According to DSH, C₆H₁₂N₂PdS₄ [P1̄] (biaxial ε∥ = -3%, (100) plane) has a computed band gap of 4.84 eV.

According to PBEsol, Mn₆O [P3̄1m] (uniaxial [112̄0] strain of -1.5%) has a computed band gap of 0.00 eV.

At the MACE-MPA-0+D3(BJ) (machine-learned potential) level, MgGa₂GeN₄ [Pmm2] shows a volume of 11.7 Å³/atom.

According to GW (G₀W₀@PBEsol), Cu3ClI2 [Imm2] has a computed smallest direct gap of 1.889 eV.